Computed values

WB2O6 [Cm, #8], gap: HSE06, wavelength: 589, thickness: 500 by r2SCAN with independent particles and HSE06's gap, at 589 nm => index of refraction at λ = 589 nm (if hν is below the direct bandgap) 1.80, optical birefringence at λ = 589 nm (provided ħω is below the direct bandgap) 0.136
RbTaO2Cl2 [P4/mmm, #123], gap: HSE06, wavelength: 589, thickness: 500 by r2SCAN+rVV10 with independent particles and HSE06's gap, at 589 nm => index of refraction at λ = 589 nm (if hν is below the direct bandgap) 1.96, optical birefringence at λ = 589 nm (provided ħω is below the direct bandgap) 0.112
TlNbWO6 [Ima2], gap: HSE06, wavelength: 589, thickness: 500 by r2SCAN with independent particles and HSE06's gap, at 589 nm => index of refraction at λ = 589 nm (if hν is below the direct bandgap) 2.28, optical birefringence at λ = 589 nm (provided ħω is below the direct bandgap) 0.147
C-type scandium oxide, gap: HSE06, wavelength: 589, thickness: 500 by r2SCAN+rVV10 with independent particles and HSE06's gap, at 589 nm => index of refraction at λ = 589 nm (if hν is below the direct bandgap) 2.02, optical birefringence at λ = 589 nm (provided ħω is below the direct bandgap) 0.000
AgMgF5 [C2/c, #15], gap: G0W0, wavelength: 589, thickness: 500 by r2SCAN with independent particles and G0W0's gap, at 589 nm => index of refraction at λ = 589 nm (if hν is below the direct bandgap) 1.66, optical birefringence at λ = 589 nm (provided ħω is below the direct bandgap) 0.354
shannonite (dilead oxycarbonate), gap: HSE06, wavelength: 589, thickness: 500 by r2SCAN+rVV10 with independent particles and HSE06's gap, at 589 nm => index of refraction at λ = 589 nm (if hν is below the direct bandgap) 2.16, optical birefringence at λ = 589 nm (provided ħω is below the direct bandgap) 0.153
potassium stannate [Pnma, #62], gap: HSE06, wavelength: 589, thickness: 500 by r2SCAN with independent particles and HSE06's gap, at 589 nm => index of refraction at λ = 589 nm (if hν is below the direct bandgap) 1.75, optical birefringence at λ = 589 nm (provided ħω is below the direct bandgap) 0.039
YHfO2N [R3m], gap: HSE06, wavelength: 589, thickness: 500 by r2SCAN+rVV10 with independent particles and HSE06's gap, at 589 nm => index of refraction at λ = 589 nm (if hν is below the direct bandgap) 2.22, optical birefringence at λ = 589 nm (provided ħω is below the direct bandgap) 0.130
Li2SeCl6 [P1, #1], gap: HSE06, wavelength: 589, thickness: 500 by r2SCAN+rVV10 with independent particles and HSE06's gap, at 589 nm => index of refraction at λ = 589 nm (if hν is below the direct bandgap) 2.28, optical birefringence at λ = 589 nm (provided ħω is below the direct bandgap) 0.057
potassium aluminate [P4_12_12, #92], gap: HSE06, wavelength: 589, thickness: 500 by r2SCAN+rVV10 with independent particles and HSE06's gap, at 589 nm => index of refraction at λ = 589 nm (if hν is below the direct bandgap) 1.60, optical birefringence at λ = 589 nm (provided ħω is below the direct bandgap) 0.002
Na3VOS3 [Cmc2_1, #36], gap: HSE06, wavelength: 589, thickness: 500 by r2SCAN+rVV10 with independent particles and HSE06's gap, at 589 nm => index of refraction at λ = 589 nm (if hν is below the direct bandgap) 2.33, optical birefringence at λ = 589 nm (provided ħω is below the direct bandgap) 0.414
Mo2Sb3O9(BO3) [P1, #1], gap: G0W0, wavelength: 589, thickness: 500 by r2SCAN with independent particles and G0W0's gap, at 589 nm => index of refraction at λ = 589 nm (if hν is below the direct bandgap) 2.11, optical birefringence at λ = 589 nm (provided ħω is below the direct bandgap) 0.124
tungsten disulfide [R-3m, #166], gap: HSE06, wavelength: 589, thickness: 500 by r2SCAN+D4 with independent particles and HSE06's gap, at 589 nm => index of refraction at λ = 589 nm (if hν is below the direct bandgap) 3.74, optical birefringence at λ = 589 nm (provided ħω is below the direct bandgap) 1.277
Na16PdO7 [Fm-3m, #225], gap: G0W0, wavelength: 589, thickness: 500 by r2SCAN with independent particles and G0W0's gap, at 589 nm => index of refraction at λ = 589 nm (if hν is below the direct bandgap) 2.11, optical birefringence at λ = 589 nm (provided ħω is below the direct bandgap) 0.000
BaS2 [I4/mcm], gap: HSE06, wavelength: 589, thickness: 500 by r2SCAN with independent particles and HSE06's gap, at 589 nm => index of refraction at λ = 589 nm (if hν is below the direct bandgap) 2.32, optical birefringence at λ = 589 nm (provided ħω is below the direct bandgap) 0.195
InAl2P3 [Imm2, #44], gap: HSE06, wavelength: 589, thickness: 500 by r2SCAN+rVV10 with independent particles and HSE06's gap, at 589 nm => index of refraction at λ = 589 nm (if hν is below the direct bandgap) 3.02, optical birefringence at λ = 589 nm (provided ħω is below the direct bandgap) 0.033
GeBrCl4 [P-3, #147], gap: HSE06, wavelength: 589, thickness: 500 by r2SCAN with independent particles and HSE06's gap, at 589 nm => index of refraction at λ = 589 nm (if hν is below the direct bandgap) 1.65, optical birefringence at λ = 589 nm (provided ħω is below the direct bandgap) 0.107